DFT results

| Formula | Symmetry | Case | Theory | Result |
|---|---|---|---|---|
| NaAg$_{3}$TiSe$_{4}$ | P$\bar{4}$3m | - | DFT-r2SCAN | cell parameter a 6.239 Å |
| ZnIn3AsTe4 | P1 | Sb substituting for Zn, 1 in 4 | DFT-r2SCAN | cell parameter a 6.216 Å; b-axis length 7.587 Å; c 7.684 Å; ⟨d$_{NN}$⟩ (dopant site, 4-fold coordination) 3.020 Å; lattice volume change on a per-atom basis 1.727 % |
| Hf$_{3}$TaSe$_{8}$ | P$\bar{3}$m1 | - | r2SCAN+D3(BJ) | cell parameter a 3.689 Å; c 24.84 Å |
| Sc$_{4}$C$_{2}$SbP | P$\bar{6}$m2 | Sn$_\text{Sb}$ center, 1/4 substitution | DFT-r2SCAN | cell parameter a 3.411 Å; c 13.50 Å; ⟨d$_{NN}$⟩ (dopant site, 12-fold coordination) 3.295 Å; lattice volume change on a per-atom basis 0.148 % |
| IrPt$_{3}$ | Pm$\bar{3}$m | - | DFT-r2SCAN | cell parameter a 3.915 Å; mass density 21.51 g/cc; avg. NN distance r$_{NN}$ 2.769 Å; shortest interatomic distance 2.769 Å |
| TiIrSi | P31m | - | DFT-r2SCAN | cell parameter a 6.275 Å; c 3.807 Å |
| B2NP | P-4m2 | - | DFT-HSE06 | cell parameter a 2.890 Å; c 8.151 Å |
| Ti4InN | P21/m | Cd substituting for In, 1 in 4 | DFT-r2SCAN | cell parameter a 4.386 Å; b-axis length 5.846 Å; c 7.415 Å; ⟨d$_{NN}$⟩ (dopant site, 13-fold coordination) 3.006 Å; lattice volume change on a per-atom basis -0.247 % |